compound	symmetry	method	result	observed
hexagonal VRe₆B₃	P6₃mc, no. 186	DFT (r2SCAN)	density ρ 16.99 g cm⁻³; energy relative to the most stable decomposition products 11 meV per atom; energy of cohesion 7.20 eV/atom; N(EF) 0.52 per eV per atom	-
tetragonal Zr₂AlSi₂	P4/mbm, no. 127	DFT (r2SCAN)	density ρ 5.13 g cm⁻³; energy relative to the most stable decomposition products 107 meV per atom; energy of cohesion 5.55 eV/atom; N(EF) 0.75 per eV per atom	-
monoclinic Na₂Pb₂Se₃	C2/c, no. 15	r2SCAN+rVV10	density ρ 5.57 g cm⁻³; energy relative to the most stable decomposition products 62 meV per atom; energy of cohesion 3.23 eV/atom	-
LiLaTi2O6	Pmc21	r2SCAN+U	density ρ 4.75 g cm⁻³; energy relative to the most stable decomposition products 35 meV per atom	-
tetragonal thallium tungstate	I4̄2d, no. 122	DFT (PBE)	density ρ 6.27 g cm⁻³; energy relative to the most stable decomposition products 13 meV per atom; energy of cohesion 5.21 eV/atom	Tl2WO4 (hexagonal): density 7.854 g/cm³
rhombohedral carbonyl sulfide	R3m, no. 160	r2SCAN+D4	density ρ 1.58 g cm⁻³; energy relative to the most stable decomposition products 158 meV per atom	-
tetragonal CaCdO₂	P4/mmm, no. 123	DFT (r2SCAN)	density ρ 5.73 g cm⁻³; energy relative to the most stable decomposition products -4 meV per atom; energy of cohesion 4.46 eV/atom	-
monoclinic LiMn₅O₁₀	Cm, no. 8	r2SCAN+U	density ρ 3.88 g cm⁻³	-
Nd2BC	C2/m	r2SCAN+rVV10	density ρ 5.94 g cm⁻³; energy relative to the most stable decomposition products -13 meV per atom; N(EF) 0.56 per eV per atom	-
monoclinic PbAu₂S₂	P2₁/c, no. 14	r2SCAN+rVV10	density ρ 9.22 g cm⁻³; energy relative to the most stable decomposition products 10 meV per atom; energy of cohesion 3.67 eV/atom	-
cubic Cu₃O₄	Fd3̄m, no. 227	DFT (PBE)	density ρ 5.86 g cm⁻³; energy relative to the most stable decomposition products 83 meV per atom; energy of cohesion 3.72 eV/atom; N(EF) 0.64 per eV per atom	-
LiTiVO5	Aem2	DFT (r2SCAN)	density ρ 3.22 g cm⁻³; energy relative to the most stable decomposition products 52 meV per atom; energy of cohesion 5.92 eV/atom	-
tetragonal barium digermanide	P4₂/mmc, no. 131	DFT (r2SCAN)	density ρ 5.52 g cm⁻³; energy relative to the most stable decomposition products 76 meV per atom; energy of cohesion 3.82 eV/atom; N(EF) 0.34 per eV per atom	BaGe2 (orthorhombic BaSi2 type, Pnma): density 5.14 g/cm³
hexagonal NdPtSb	P6₃mc, no. 186	DFT (r2SCAN)	density ρ 10.46 g cm⁻³; energy relative to the most stable decomposition products 41 meV per atom; N(EF) 0.24 per eV per atom	-
monoclinic VFe₄As₄	C2/m, no. 12	DFT (PBEsol)	density ρ 7.63 g cm⁻³	-
cubic Dy₃Mg₂MoS₈	P4̄3m, no. 215	DFT (r2SCAN)	density ρ 4.59 g cm⁻³	-
rhombohedral lithium hexafluoromanganate(IV)	R32, no. 155	DFT (r2SCAN)	density ρ 1.07 g cm⁻³; energy relative to the most stable decomposition products 144 meV per atom; energy of cohesion 4.12 eV/atom	-
trigonal NiAuSb₂	P3̄m1, no. 164	DFT (r2SCAN)	density ρ 10.18 g cm⁻³; energy relative to the most stable decomposition products 12 meV per atom; energy of cohesion 3.43 eV/atom; N(EF) 0.40 per eV per atom	-
trigonal RbVMo₂O₈	P3̄m1, no. 164	DFT (r2SCAN)	density ρ 3.65 g cm⁻³; energy of cohesion 5.59 eV/atom	-
tetragonal Ni₂BeH	I4̄m2, no. 119	DFT (r2SCAN)	density ρ 6.83 g cm⁻³; energy of cohesion 4.06 eV/atom; N(EF) 0.357 per eV per atom	-
CrFe2GaGe2	Cmmm	DFT (r2SCAN)	density ρ 6.91 g cm⁻³; energy relative to the most stable decomposition products 63 meV per atom; energy of cohesion 3.92 eV/atom; N(EF) 0.32 per eV per atom	-
rhombohedral RbCrSe₂	R3m, no. 160	DFT (r2SCAN)	density ρ 4.93 g cm⁻³; energy relative to the most stable decomposition products -21 meV per atom; energy of cohesion 3.41 eV/atom	-
cubic NaScSe₂	Fd3̄m, no. 227	DFT (r2SCAN)	density ρ 4.13 g cm⁻³; energy relative to the most stable decomposition products 14 meV per atom; energy of cohesion 4.37 eV/atom	-
TbZn	Pm-3m	DFT (PBE)	density ρ 8.10 g cm⁻³; energy relative to the most stable decomposition products -35 meV per atom; N(EF) 1.42 per eV per atom	-
hexagonal NaBaSbO₃	P6₃, no. 173	DFT (PBE)	density ρ 4.46 g cm⁻³; energy relative to the most stable decomposition products 78 meV per atom; energy of cohesion 4.37 eV/atom	-
orthorhombic CsCdAs	Cmcm, no. 63	r2SCAN+rVV10	density ρ 4.64 g cm⁻³; energy relative to the most stable decomposition products 159 meV per atom; energy of cohesion 2.13 eV/atom	-
NaSiO2(OH)	P21	r2SCAN+rVV10	density ρ 2.43 g cm⁻³; energy relative to the most stable decomposition products 15 meV per atom; energy of cohesion 5.13 eV/atom	-
orthorhombic LaOs₂B₂	Fddd, no. 70	DFT (r2SCAN)	density ρ 11.68 g cm⁻³; energy of cohesion 7.03 eV/atom; N(EF) 0.31 per eV per atom	-
cubic Tl₂TeCl₆	Fm3̄m, no. 225	DFT (r2SCAN)	density ρ 4.76 g cm⁻³; energy relative to the most stable decomposition products -42 meV per atom; energy of cohesion 2.55 eV/atom	-
cubic NaNb₂O₄	F4̄3m, no. 216	DFT (r2SCAN)	density ρ 5.22 g cm⁻³; energy of cohesion 6.01 eV/atom	-
hexagonal AcCl₂F	P6₃/mmc, no. 194	r2SCAN+rVV10	density ρ 5.13 g cm⁻³; energy relative to the most stable decomposition products 46 meV per atom; energy of cohesion 5.28 eV/atom	-
Sr4AuN2I	R-3m	DFT (r2SCAN)	density ρ 5.68 g cm⁻³; energy relative to the most stable decomposition products 7 meV per atom; energy of cohesion 3.70 eV/atom	-